Computed values

Formula, Space group, Case, Method, Remark, Directionally averaged hole effective mass (harmonic mean) [m_0]
Ta₂O₅, Pbam, -, PBE, doubtful, 4.872
GeSi₂O₆, C222, +1% uniaxial strain along [001], PBEsol, doubtful, 2.777